Pca2₁ ZrO2 with Ba on 6.25% and Ta on 12.5% of the cation sites, stress-free, one quasi-random Zr26Ta4Ba2O64 cell
functional: r2SCAN+rVV10
remark: not checked against measurements
orientationally averaged ε∞: 5.13

ZrO2:Y,W (6.25 and 3.12 cat%, respectively) in the monoclinic P21/c phase, stress-free, one quasi-random Zr29Y2WO64 cell
functional: DFT-HSE06
remark: not checked against measurements
orientationally averaged ε∞: 4.51

tetragonal (P42/nmc) Hf0.5Zr0.5O2 with Na on 6.25% of the cation sites and compensating vacancies on 4.69% of the O sites, stress-free, one quasi-random Hf15Zr15Na2O61 cell
functional: DFT-PBEsol
remark: not checked against measurements; the tetragonal cell is distorted, and is tetragonal only on average
orientationally averaged ε∞: 5.16

tetragonal polymorph of HfO2 (P42/nmc) with 6.25% of its cation sites taken by Sc and 6.25% by V, stress-free, one quasi-random Hf28Sc2V2O64 cell
functional: DFT-HSE06
remark: not checked against measurements; the tetragonal cell is distorted, and is tetragonal only on average; the cell is held, and may deform if free
orientationally averaged ε∞: 4.51

polar orthorhombic (Pca21) Hf0.25Zr0.75O2 with Si on 3.12% of the cation sites, stress-free, one quasi-random Zr24Hf7SiO64 cell
functional: DFT (LDA)
remark: not checked against measurements
orientationally averaged ε∞: 5.38

Hf0.5Zr0.5O2:Mg,Ta (6.25 and 12.5 cat%, respectively) in the monoclinic P21/c phase, stress-free, one quasi-random Hf13Zr13Ta4Mg2O64 cell
functional: DFT-HSE06
remark: not checked against measurements
orientationally averaged ε∞: 4.40

Hf0.5Zr0.5O2:Ho (Pca2₁, 18.8% cation-site substitution, 4.69% of O sites vacant for charge balance), stress-free, one quasi-random Hf13Zr13Ho6O61 cell
functional: DFT-HSE06
remark: not checked against measurements; the polar phase is strongly distorted; a more distorted form of the stress-free polar phase is lower
orientationally averaged ε∞: 4.36

tetragonal (P42/nmc) Hf0.75Zr0.25O2 with Sc on 12.5% of the cation sites and compensating vacancies on 3.12% of the O sites, stress-free, one quasi-random Hf21Zr7Sc4O62 cell
functional: DFT-PBEsol
remark: not checked against measurements; the tetragonal cell is distorted, and is tetragonal only on average
orientationally averaged ε∞: 5.21

monoclinic (P21/c) Hf0.5Zr0.5O2 with Ta on 12.5% of the cation sites and N on 6.25% of the anion sites, stress-free, one quasi-random Hf14Zr14Ta4O60N4 cell
functional: DFT-r2SCAN
remark: not checked against measurements
orientationally averaged ε∞: 5.03

tetragonal (P42/nmc) Hf0.5Zr0.5O2 with Sc on 6.25% of the cation sites and H on 3.12% of the anion sites, stress-free, one quasi-random Hf15Zr15Sc2O62H2 cell
functional: DFT-r2SCAN
remark: not checked against measurements
orientationally averaged ε∞: 4.91

monoclinic (P21/c) ZrO2 with Sr on 6.25% of the cation sites and W on 6.25% of the cation sites, stress-free, one quasi-random Zr28Sr2W2O64 cell
functional: r2SCAN+rVV10
remark: not checked against measurements
orientationally averaged ε∞: 4.96

ZrO2 in the monoclinic P21/c phase, Y substituting on 3.12% of cation sites and Cl on 1.56% of anion sites, stress-free, one quasi-random Zr31YO63Cl cell
functional: DFT-PBEsol
remark: not checked against measurements
orientationally averaged ε∞: 5.32

Hf0.5Zr0.5O2:Sr,Nb (6.25 and 12.5 cat%, respectively) in the monoclinic P21/c phase, stress-free, one quasi-random Hf13Zr13Nb4Sr2O64 cell
functional: DFT-r2SCAN
remark: not checked against measurements
orientationally averaged ε∞: 4.84

tetragonal (P42/nmc) ZrO2 with Tb on 12.5% of the cation sites and compensating vacancies on 3.12% of the O sites, stress-free, one quasi-random Zr28Tb4O62 cell
functional: DFT-HSE06
remark: not checked against measurements; the tetragonal cell is distorted, and is tetragonal only on average
orientationally averaged ε∞: 4.61

Pca2₁ HfO2 with Ba on 6.25% and Ta on 12.5% of the cation sites, stress-free, one quasi-random Hf26Ta4Ba2O64 cell
functional: r2SCAN+rVV10
remark: not checked against measurements
orientationally averaged ε∞: 4.86

tetragonal (P42/nmc) HfO2 with Sr on 6.25% of the cation sites and Nb on 12.5% of the cation sites, stress-free, one quasi-random Hf26Nb4Sr2O64 cell
functional: DFT (LDA)
remark: not checked against measurements; the tetragonal cell is distorted, and is tetragonal only on average
orientationally averaged ε∞: 5.27

monoclinic (P21/c) ZrO2 with La on 3.12% of the cation sites and H on 1.56% of the anion sites, stress-free, one quasi-random Zr31LaO63H cell
functional: DFT-r2SCAN
remark: not checked against measurements
orientationally averaged ε∞: 4.86

tetragonal (P42/nmc) HfO2 with Ca on 6.25% of the cation sites and Nb on 12.5% of the cation sites, stress-free, one quasi-random Hf26Nb4Ca2O64 cell
functional: DFT (LDA)
remark: not checked against measurements; the tetragonal cell is distorted, and is tetragonal only on average; the cell is held, and may deform if free
orientationally averaged ε∞: 5.37

polar orthorhombic (Pca21) Hf0.75Zr0.25O2 with Si on 3.12% of the cation sites, stress-free, one quasi-random Hf23Zr8SiO64 cell
functional: DFT-r2SCAN
remark: not checked against measurements
orientationally averaged ε∞: 4.75

anion-site Se-doped P21/c monoclinic HfO2 at 3.12% of anion sites, stress-free, Hf32O62Se2 cell
functional: DFT-r2SCAN
remark: not checked against measurements
orientationally averaged ε∞: 4.83

Pca2₁ ZrO2 with Mg on 6.25% and Ta on 12.5% of the cation sites, stress-free, one quasi-random Zr26Ta4Mg2O64 cell
functional: DFT-HSE06
remark: not checked against measurements
orientationally averaged ε∞: 4.67

P42/nmc tetragonal Hf0.75Zr0.25O2, Gd on 6.25% of cation sites, compensating O vacancies on 1.56% of O sites, stress-free, one quasi-random Hf23Zr7Gd2O63 cell
functional: DFT-r2SCAN
remark: not checked against measurements
orientationally averaged ε∞: 4.77

monoclinic (P21/c) HfO2 with Tb on 18.8% of the cation sites and compensating vacancies on 4.69% of the O sites, stress-free, one quasi-random Hf26Tb6O61 cell
functional: DFT (LDA)
remark: not checked against measurements
orientationally averaged ε∞: 4.80

Pca2₁ ZrO2 with La on 9.38% and V on 9.38% of the cation sites, stress-free, one quasi-random Zr26La3V3O64 cell
functional: DFT (LDA)
remark: not checked against measurements
orientationally averaged ε∞: 5.74

P42/nmc tetragonal Hf0.5Zr0.5O2, Ag on 6.25% of cation sites, compensating O vacancies on 4.69% of O sites, stress-free, one quasi-random Hf15Zr15Ag2O61 cell
functional: DFT-HSE06
remark: not checked against measurements; the tetragonal cell is distorted, and is tetragonal only on average
orientationally averaged ε∞: 4.49

strontium-doped Hf0.25Zr0.75O2, monoclinic P21/c polymorph, 6.25% cation-site substitution, 3.12% of O sites vacant as compensation, stress-free, one quasi-random Zr23Hf7Sr2O62 cell
functional: DFT (LDA)
remark: not checked against measurements
orientationally averaged ε∞: 5.10

tetragonal polymorph of HfO2 (P42/nmc) with 6.25% of its cation sites taken by Sc and 6.25% by P, stress-free, one quasi-random Hf28Sc2P2O64 cell
functional: DFT-PBEsol
remark: not checked against measurements; the tetragonal cell is distorted, and is tetragonal only on average; the cell is held, and may deform if free
orientationally averaged ε∞: 4.99

Hf0.5Zr0.5O2:Al,Gd (P21/c monoclinic), Al on 3.12% and Gd on 3.12% of cation sites, compensating vacancies on 1.56% of O sites, stress-free, one quasi-random Hf15Zr15AlGdO63 cell
functional: r2SCAN+rVV10
remark: not checked against measurements
orientationally averaged ε∞: 4.67

polar orthorhombic (Pca21) Hf0.5Zr0.5O2 with Ga on 3.12% of the cation sites and F on 1.56% of the anion sites, stress-free, one quasi-random Zr16Hf15GaO63F cell
functional: DFT (LDA)
remark: not checked against measurements
orientationally averaged ε∞: 5.28

tetragonal polymorph of Hf0.5Zr0.5O2 (P42/nmc) with 6.25% of its cation sites taken by Ge and 6.25% by Ce, stress-free, one quasi-random Hf14Zr14Ge2Ce2O64 cell
functional: r2SCAN+rVV10
remark: not checked against measurements
orientationally averaged ε∞: 5.06

HfO2:Ca,Ta (6.25 and 12.5 cat%, respectively) in the monoclinic P21/c phase, stress-free, one quasi-random Hf26Ta4Ca2O64 cell
functional: DFT-PBEsol
remark: not checked against measurements
orientationally averaged ε∞: 5.02